Compound; Space group; Theory; Effective density of valence states at 300 K [per cm³]; Distance to the next valence band of its spin [eV]; Distance to the valence top of the other spin [eV]
V3O3(PO4)2; P21/c; r2SCAN+U; 5.6e+20; 0.00; 1.28